Computed values

zinc-blende SiC (3C, F-43m) with 3.7% Bi substitution on the C sublattice (1.8×10²¹ dopants/cm³) (regularly spaced neutral dopants, constrained to the pristine r2SCAN cell, no SO coupling) was studied in TASK on r²SCAN geometries (remark: the same calculation in HSE06 missed its lab check), where its electron optical mass (pristine host, rigid-band model, same carrier concentration) equals 0.356 m₀ and its unscreened free-carrier plasma energy from rigid filling of the undoped host's conduction bands to the same electron concentration equals 2.63 eV.
Within TASK on r²SCAN geometries, Al-doped Si3Ge (P-4m2, 2.08% of Ge sites substituted, 2.5×10²⁰ cm⁻³) (atomically ordered alloy, neutral dopants on a regular lattice, r2SCAN cell of the dopant-free crystal, SOC off) (remark: the same calculation in HSE06 missed its lab check) is found to have a rigid-band m*_opt of the dopant-free host at matched hole concentration of 0.286 m₀ and a ħω_p (unscreened, undoped host in the RBA, equal hole density) of 1.10 eV.
zinc-blende SiC (3C, F-43m) with 3.12% B substitution on the Si sublattice (1.5×10²¹ dopants/cm³) (regularly spaced neutral dopants, constrained to the pristine r2SCAN cell, no SO coupling) was studied in TASK on r²SCAN geometries (remark: the same calculation in HSE06 missed its lab check), where its rigid-band m*_opt of the dopant-free host at matched hole concentration equals 0.675 m₀ and its ħω_p (unscreened, undoped host in the RBA, equal hole density) equals 1.76 eV.
Si3Ge (P-4m2) with Te on 2.08% of the Si sites (7.5×10²⁰ cm⁻³) (ordered alloy, periodic array of neutral dopants, site beside 2 Si and 2 Ge, at the undoped r2SCAN lattice, site symmetry mm2, no spin-orbit coupling) was studied in TASK on r²SCAN geometries (remark: the same calculation in HSE06 missed its lab check; another form is close in energy, and other methods may prefer it; the sampled k-points may miss some valleys), where its electron effective mass from the plasma frequency (undoped host in jellium, same n) equals 0.451 m₀ and its bare plasma energy of the jellium-doped host at the same electron density equals 2.15 eV.
2H-WSe2 (space group P63/mmc) doped with 2.0×10²¹ cm⁻³ tantalum occupying 12.5% of the tungsten sites (layered bulk, periodic dopants (q = 0), undoped r2SCAN+rVV10 cell, w/o SOC) was studied in HSE06 on r²SCAN+rVV10 geometries (remark: this method missed its lab check), where its rigid-band m*_opt of the dopant-free host at matched hole concentration equals 0.838 m₀ and its ħω_p (unscreened, undoped host in the RBA, equal hole density) equals 1.82 eV.
Within HSE06 on r²SCAN+rVV10 geometries, 2H-WSe2 (space group P63/mmc) doped with 2.0×10²¹ cm⁻³ phosphorus occupying 6.25% of the selenium sites (layered bulk, periodic dopants (q = 0), undoped r2SCAN+rVV10 cell, w/o SOC) (remark: this method missed its lab check; the sampled k-points may miss some valleys) is found to have a hole effective mass from the plasma frequency (undoped host in jellium, same p) of 0.798 m₀ and an unscreened free-carrier plasma energy of the dopant-free host under p-type jellium doping to the same carrier concentration of 1.87 eV.